When aqueous Si-O scission with HF2⁻ as the etching species (Si(OSiH3)F2-OSiH3 cluster for SiO2) (3 additional explicit water molecules, 1 M etchant, associative mechanism) is calculated with PBE0-D3(BJ)/SMD//B3LYP-D4 (remark: this method missed its lab check), the Gibbs free energy of association of the separated reactants into the reactant complex at 25 °C is 32.3 kJ/mol, the free-energy difference at 25 °C (first intermediate, an adduct, minus separated reactants) is 9.6 kJ/mol, the ΔG‡ of TS2 measured from the separated reactants at 25 °C (Si–F formation with 3 H transfers) is 39.4 kJ/mol, the Gibbs free energy change from the separated reactants to the second intermediate, an adduct, at 25 °C is 10.4 kJ/mol, the G(INT3, adduct) − G(separated reactants) at 25 °C is 9.6 kJ/mol and the free energy of the third transition state (Si-O bond breaking) with respect to the isolated reactants at 25 °C is 18.9 kJ/mol. When the aqueous cleavage of the Si-O bond of Si(CH3)2(OSi(CH3)3)-OSi(CH3)3 by OH⁻ (3 additional explicit water molecules, 1 M etchant, associative mechanism) is calculated with ωB97M-V/SMD//B3LYP-D4 (remark: this method missed its lab check), the Gibbs free energy of association of the separated reactants into the reactant complex at 25 °C is 29.2 kJ/mol, the free energy of the adduct intermediate relative to the isolated reactants at 25 °C is 80.0 kJ/mol, the G(TS2) − G(separated reactants) for the Si–O bond-breaking step at 25 °C is 87.4 kJ/mol and the ΔG_PC relative to isolated reactants (T = 25 °C) is 13.1 kJ/mol.